- a-InGaZnO4 cooled at a rate of 3 × 10¹² K/s, Ga atom (with a share of the trapped electrons; neighbours O at 1.86, 1.88 and 2.18 Å; nearest metal Zn at 2.44 Å; 1.67 Å from the defect) at an O vacancy holding one H (charge -1; as H on metal; the missing O was bonded to 1 In, 1 Ga and 2 Zn; nearest metals Ga at 1.7 Å, Zn at 1.9 Å, In at 2.4 Å, Zn at 2.5 Å and Ga at 3.5 Å): r2SCAN ΔSCF (remark: not checked against measurements; a learned potential made the glass; it may ionize in a larger cell; metals trap two of the electrons, and in HSE06 such forms are almost never as stable as charge +1; without the cell's charged background, about 0.2 eV higher per unit of positive charge) XPS chemical shift ΔEb of the Ga 2p level relative to its mean in the defect-free film -0.91 eV